Ti3PtAl2N (space group Fd-3m) by r2SCAN → density of states at the Fermi level 0.38 per eV per atom
Sr4CaAu5 (space group P4/mmm) by r2SCAN → density of states at the Fermi level 0.66 per eV per atom
Nb4SnB2P (space group P-6m2, no. 187) by r2SCAN → density of states at the Fermi level 0.37 per eV per atom
Sr3Al2Sb4 (space group C2/m) by r2SCAN+rVV10 → density of states at the Fermi level 0.064 per eV per atom
Sc3Rh2Ge3 (space group Cmcm, no. 63) by r2SCAN → density of states at the Fermi level 0.46 per eV per atom
Hf2ZrIn (space group P4/mmm, no. 123) by r2SCAN → density of states at the Fermi level 0.75 per eV per atom
CrMnRhGe (space group F-43m) by r2SCAN → density of states at the Fermi level 0.42 per eV per atom
Fe2Pd4Pt (space group Immm, no. 71) by r2SCAN → density of states at the Fermi level 0.63 per eV per atom
CuMnO3F (space group C2/m, no. 12) by r2SCAN+U → density of states at the Fermi level 0.098 per eV per atom
Pd3PtAu12 (space group P4/mmm, no. 123) by r2SCAN → density of states at the Fermi level 0.35 per eV per atom
BaLa4Ag5 (space group P4/mmm, no. 123) by r2SCAN → density of states at the Fermi level 0.80 per eV per atom
Sc4Ru2ZnGa (space group R-3m, no. 166) by r2SCAN → density of states at the Fermi level 0.55 per eV per atom
La2CoIr3P4 (space group P-4m2, no. 115) by r2SCAN → density of states at the Fermi level 0.43 per eV per atom
TaPt2Zn2 (space group Cmmm) by r2SCAN → density of states at the Fermi level 0.31 per eV per atom
Sc2AgIn (space group Fm-3m, no. 225) by r2SCAN → density of states at the Fermi level 0.61 per eV per atom
AcPdPt2Ga2 (space group P-3m1, no. 164) by r2SCAN → density of states at the Fermi level 0.35 per eV per atom
Y3NiAl (space group Pnma) by r2SCAN → density of states at the Fermi level 0.82 per eV per atom
Ni2Pt8Zn (space group C2/m, no. 12) by r2SCAN → density of states at the Fermi level 0.83 per eV per atom
VCrRhIr (space group Pmmm, no. 47) by r2SCAN → density of states at the Fermi level 0.64 per eV per atom
Ta2Tc (space group I4/mmm) by r2SCAN → density of states at the Fermi level 0.33 per eV per atom
CaPt5As2 (space group Immm) by r2SCAN → density of states at the Fermi level 0.54 per eV per atom
Ti2Pd3Cu4 (space group C2/m, no. 12) by r2SCAN → density of states at the Fermi level 0.38 per eV per atom
NpIr2P2 (space group P4/nmm, no. 129) by r2SCAN → density of states at the Fermi level 0.32 per eV per atom
Ta2Nb3Al (space group Cmmm, no. 65) by r2SCAN → density of states at the Fermi level 1.01 per eV per atom
Sc8CoNi2 (space group C2/m, no. 12) by r2SCAN → density of states at the Fermi level 0.81 per eV per atom
Zr6AlP2 (space group P-62m) by r2SCAN → density of states at the Fermi level 0.27 per eV per atom
CrAu14Ge (space group Amm2) by r2SCAN → density of states at the Fermi level 0.33 per eV per atom
Mo3RuB3 (space group Cmcm) by r2SCAN → density of states at the Fermi level 0.54 per eV per atom
Ba3OsO6 (space group P-1, no. 2) by r2SCAN → density of states at the Fermi level 0.25 per eV per atom
WNi2RhPt (space group P2_1/m, no. 11) by r2SCAN → density of states at the Fermi level 0.71 per eV per atom
ScGa6Al (space group P4/mmm) by r2SCAN → density of states at the Fermi level 0.38 per eV per atom
Sr8PdPt2 (space group C2/m) by r2SCAN → density of states at the Fermi level 0.51 per eV per atom